Computed values

Crystal; System; Functional; Remark; log10 of the first-order rate constant for reaction of the adsorbed species, in s⁻¹, at 400 °C
amorphous SiO2 surface with an OH density of 4.1 nm⁻²; "reaction [C2H3O2]* + WF6 → F* + [C2H3O2]WF5 at a full inhibitor layer of acetic acid (bound by AcOH + OH* → C2H3O2* + H2O; 3.4 per nm²), less one molecule per cell,, 1.45 nm² cell, gas at 10 Pa"; transition-state theory on ωB97M-V//r2SCAN+rVV10; "not checked against measurements; an unconfirmed saddle; one patch of a glass that a learned potential made; the slab has a lower form; with estimated vibrations"; 4.8